Calculated properties

Within r2SCAN+rVV10, AlEt3 adsorbed on GaN(0001), with OH on three in four of the top Ga atoms and H2O on the rest (0.95 intact molecules per nm²) (remark: the slab has an unscreened polarization field; the surface is metastable, as it has a lower form; at best metastable, as a reacted form is lower in r2SCAN+rVV10) is found to have a shortest bond from adsorbate Al to surface O of 1.94 Å and a largest change in Al-C bond length on adsorption of 0.061 Å.